Computed values

Ta3Ru4Zn (space group R-3m) by r2SCAN -> near-Fermi-level density of states (DOS, window half-width ≈ 0.2 eV) 0.523 states/eV per atom
In3AlNAs3 (space group P3m1), -1.2% biaxial strain in the (0001) plane by PBEsol -> total energy per atom referenced to zero strain 2.786 meV per atom, average in-plane stress (σxx + σyy)/2 (tensile > 0) -1.561 GPa
vacancy-ordered double perovskite Cs2PtCl6 (space group Fm-3m, cubic) by PBEsol -> average electron effective mass 0.83 m_e
tetragonal Al4Bi3Sb (space group I4mm, tetragonal) by HSE06 (remark: doubtful: it relaxed to a cell whose proportions differ from the given one's by over 8%) -> heat of formation 0.00 eV per atom